DFT results

crystal & system & theory & remark & result \\
\hline
Ir(111) (clean surface) & intact adsorbed Ti(OiPr)4, adsorbed at a surface density of 0.63 × 10¹⁴ per cm² & r2SCAN on r2SCAN+rVV10 geometries & - & WF after adsorption 3.68 eV \\
hydroxylated α-cristobalite SiO$_2$(101) (single silanols, 4.9 OH/nm²) & band of the Si-O stretch of OH bonded to Hf and Si (one mode per cell) at the reacting site after the step Ta-O-H* + HfCl4 → Ta-O-HfCl3* + HCl (earlier: TaCl5 binds at O-H and loses Cl as HCl, then H2O replaces the grafted group's Cl with OH, releasing HCl (four times)), in-plane cell area of 1.6 nm² & r2SCAN+rVV10 & not checked against measurements; the product may have lower forms & out-of-plane IR intensity per cell 46 km/mol \\
clean ($\bar{1}$11)-oriented monoclinic ZrO$_2$ surface & C atom (in C2H6ClSi; bonded to 3 H and Si; one of 2 alike) of reacted SiMe2Cl2 (split into C2H6ClSi (on O and Zr) and Cl (on Zr)), adsorbed at a surface density of 0.75 × 10¹⁴ per cm² & r2SCAN on r2SCAN+rVV10 geometries & other products may be lower & Q$_{Bader}$ of C (ground state) -0.77 e; C Bader charge (core-hole state, incl. hole charge) -1.44 e; ΔN$_{Bader}$ of the adsorbate (core-hole state minus ground state, overestimates charge transfer) 0.14; difference between the highest and lowest initial-state C 1s shifts of like atoms 0.10 eV \\
gaseous VCl3(OtBu)⁺ & singlet, cation of: (tert-butoxo)trichlorovanadium & ωB97X-D3(BJ) & - & center–ligand internuclear distance R(V–Cl) 2.074 Å; V–O distance 1.608 Å; min ∠Cl-V-Cl 110 deg; largest chlorine–vanadium–chlorine bond angle 111 deg; min ∠Cl-V-O 108 deg; maximum Cl-V-O angle 109 deg \\